{"compound": "Cu2CoB2O6", "space_group": "P21/c, #14", "method": "r2SCANh", "computed smallest valence-to-conduction band separation at the same k-point [eV]": 2.16, "ρ [g/cm^3]": 4.65, "energy relative to the most stable decomposition products [meV per atom]": 45}
{"compound": "La4AuTe3", "space_group": "Cmmm", "method": "r2SCAN+rVV10", "shear modulus μ [GPa]": 26, "Young's modulus (Y) [GPa]": 67}